Q: What does DFT-HSE06 give for a sulfur atom occupying a carbon lattice site adjacent to a phosphorus atom occupying a carbon lattice site in 4H-SiC (P6_3mc) (remark: shallow levels aren't counted)?
A: The highest stable charge is 3 e and the lowest stable charge is 0 e.

Q: What does DFT-HSE06 give for a magnesium atom occupying a gallium lattice site in GaN (gallium nitride) (remark: shallow levels aren't counted)?
A: The highest stable charge is 0 e and the lowest stable charge is -1 e.

Q: What does DFT-HSE06 give for a titanium atom occupying a hafnium lattice site adjacent to a fluorine atom occupying an oxygen lattice site in HfZrO4 (hafnium zirconium oxide) (Pc) (ordered alloy) (remark: shallow levels aren't counted)?
A: The highest stable charge is 2 e and the lowest stable charge is -1 e.

Q: What does DFT-HSE06 give for a tantalum atom occupying a hafnium lattice site adjacent to a tin atom occupying a hafnium lattice site in monoclinic HfO2 (P2_1/c) (remark: shallow levels aren't counted)?
A: The highest stable charge is 1 e.

Task: estimate the DFT-HSE06 result for La on Al's site next to Zn on Al's site in alpha-Al2O3 (R-3c) (remark: La_Al–Zn_Al(+3) may not be converged; the host may rearrange around La_Al–Zn_Al(+3); shallow levels aren't counted).
Answer: highest stable charge 3 e

Q: What does DFT-HSE06 give for Li on Al's site next to Ti on Al's site in wurtzite AlN (P63mc) (remark: shallow levels aren't counted)?
A: The highest stable charge is 1 e and the lowest stable charge is -2 e.

Q: What does DFT-HSE06 give for an yttrium atom occupying a zirconium lattice site adjacent to a gallium atom occupying a zirconium lattice site in monoclinic ZrO2 (remark: the host may rearrange around Ga_Zr–Y_Zr(0); shallow levels aren't counted)?
A: The highest stable charge is 0 e.

Q: What does DFT-HSE06 give for a magnesium atom occupying a silicon lattice site adjacent to an aluminum atom occupying a silicon lattice site in alpha-quartz SiO2 (P3_221) (remark: the host may rearrange around Al_Si–Mg_Si(+2); shallow levels aren't counted)?
A: The highest stable charge is 2 e.